Q: What does r2SCAN give for Hf2SeTe3 in P3m1?
A: The electronic density of states near the Fermi level (within about 0.2 eV) is 0.168 states/eV per atom.